Computed values

With PBE+D3(BJ), we obtain for gallium bismuth iodide (GaBiI) in P-3m1 a V/N of 30.6 Å³ per atom.
Calculations on HgFeAl4S8 in F-43m with DFT (PBE) yield a magnetic moment of 0.29 Bohr magnetons per atom.
Calculations on InGa3PAs3 in Pmm2 with GW (G₀W₀@PBE) yield a calculated band gap of 0.84 eV.
Calculations on cadmium zinc sulfide (CdZnS2) in P3m1 (+2% uniaxial strain along [0001]) with AM05 yield an energy relative to the unstrained structure of 2.632 meV per atom and a σ_uniaxial (tensile > 0) of 1.820 GPa.
With optB88-vdW, we obtain for MnFe3 in P4/mmm (+2% biaxial strain in the (100) plane) a magnetic moment of 1.79 Bohr magnetons per atom.
Calculations on vacancy-ordered double perovskite cesium hexachlorotellurate in Fm-3m with DFT (PBEsol) yield a lowest optical-branch frequency at the BZ center (negative for an imaginary mode) of 42.77 cm-1, an ε∞ (isotropic average) of 3.414, a polarization-averaged long-wavelength refractive index of 1.848 and a birefringence Δn (ne − no) of 0.000.
Calculations on gallium aluminum nitride (Ga3AlN4) in P3m1 (+1.6% uniaxial strain along [0001]) with PET-OMAD-S (machine-learned potential) yield a V/N of 11.3 Å³ per atom.
Calculations on the Hf-Rh-Ga compound Hf2RhGa in Pmmm with PET-OMat-S (machine-learned potential) (remark: without LO-TO splitting) yield a highest-frequency Γ mode without LO–TO splitting of 189 cm-1.
Calculations on NiAs-type scandium monotelluride in P63/mmc (+3% biaxial strain in the (0001) plane) with SCAN yield a calculated band gap of 0.00 eV.
With DFT (PBE), we obtain for CuAu-I ordered InGaAs2 in P-4m2 (+3% uniaxial strain along [110], other dimensions held) (remark: without LO-TO splitting) a highest-frequency Γ mode without LO–TO splitting of 224 cm-1.
Calculations on lanthanum yttrium aluminum oxide (LaYAl2O6) in R32 (-0.75% biaxial strain in the (10-10) plane) with PBE0@PBE yield a calculated band gap of 7.35 eV.
Calculations on lanthanum scandium aluminum oxide (La2ScAlO6) in P4/mmm with DFT (PBEsol) (remark: doubtful: it includes the strain energy of another functional's geometry) yield a ΔHf of -3.53 eV atom⁻¹.
Calculations on strontium ruthenium arsenide (SrRu2As2) in I4/mmm (-2% uniaxial strain along [100]) with DFT (PBEsol) yield a DOS near EF (about ±0.2 eV) of 0.362 states/eV per atom, an energy relative to the unstrained structure of 3.647 meV per atom and a σ_uniaxial (tensile > 0) of -2.850 GPa.
Calculations on HgCd3S3Se in P3m1 (on the lattice of HgZn3S3Se) with DFT (PBE) (remark: doubtful) yield an ε∞ (isotropic average) of 7.332.
Calculations on InSe (indium monoselenide) in Pnnm (on the lattice of InS) with DFT (PBE) yield an isotropic shear modulus μ (Hill approximation) of 18.36 GPa, a Young's modulus (Voigt–Reuss–Hill average) of 46.80 GPa, a ν_VRH of 0.275, a speed of sound (longitudinal, polycrystalline) of 3.095 km/s and a shear sound speed (polycrystalline) of 1.725 km/s.
With DFT (PBEsol), we obtain for PtCoOSe in R3m (+1.6% biaxial strain in the (0001) plane) a unit-cell parameter a of 3.116 angstrom, a unit cell dimension c of 19.67 angstrom, a volumetric mass density of 10.51 g/cm³, a mean nearest-neighbour distance of 2.051 angstrom, a min. Pt–1NN distance of 1.975 angstrom and a longest Pt–X distance (X = first-shell neighbor) of 1.975 angstrom.
With DFT (PBE), we obtain for Y2Se2Te in I-4m2 a lowest optical-branch frequency at the BZ center (negative for an imaginary mode) of 11.18 cm-1.
With vdW-DF-cx, we obtain for niobium manganese silicide (NbMnSi) in P-62m a DOS near EF (about ±0.2 eV) of 0.693 states/eV per atom, a spin polarisation near the Fermi level of 40.65 % and a maximum spin magnetic moment on a single atom of 0.667 Bohr magnetons.
With PET-OMat-S (machine-learned potential), we obtain for WMoN2 in P-3m1 (-1% biaxial strain in the (0001) plane) a V/N of 10.0 Å³ per atom.
With DFT (PBEsol), we obtain for SnPtS2Te2 in P2/m (-1.5% biaxial strain in the (001) plane) a lattice constant b of 3.845 angstrom, a unit cell dimension c of 6.692 angstrom, a volumetric mass density of 7.411 g/cm³, a mean nearest-neighbour distance of 2.532 angstrom, a min. S–1NN distance of 2.396 angstrom and a longest S–X distance (X = first-shell neighbor) of 2.648 angstrom.
Calculations on titanium ruthenium telluride (TiRuTe) in F-43m with DFT (PBEsol) yield a directionally averaged hole effective mass (harmonic mean) of 0.607 m_0, an isotropic shear modulus μ (Hill approximation) of 58.76 GPa, a Young's modulus (Voigt–Reuss–Hill average) of 157.4 GPa, an elastic constant C11 of 242.0 GPa and an elastic constant C12 of 123.7 GPa.
Calculations on soda niter (sodium nitrate) (-3% biaxial strain in the (0001) plane) with HSE03 yield a calculated band gap of 4.62 eV.
Calculations on Pb3S2Te in Cmmm with r²SCAN+rVV10 yield an energy relative to the ordered I4/mmm structure of 6.460 meV per atom.
Calculations on Mg3ZnO4 in Cmmm with SevenNet-l3i5 (machine-learned potential) yield a ΔE (vs. R-3m phase) of -2.87 meV per atom.